First-principles data

## ZnWO4 (space group P2/c, monoclinic)
DD-r²SCANH with spin-orbit coupling results
lowest direct band-to-band transition energy minus band gap in DD-r2SCANH: 0.04 eV

## SrAg2SiS4 (space group I222, orthorhombic)
DD-r²SCANH with spin-orbit coupling results
lowest direct band-to-band transition energy minus band gap in DD-r2SCANH: 0.35 eV